Calculated properties

We ran r²SCAN + SOC on CsUO₂(NO₃)₃ [R3̄c] and found that its VB spin splitting is 0.00 meV, its valence-band spin-splitting strength αv is 0.00 eV Å, its conduction-electron spin splitting is 0.00 meV and its linear spin-splitting coefficient of the conduction band is 0.00 eV Å.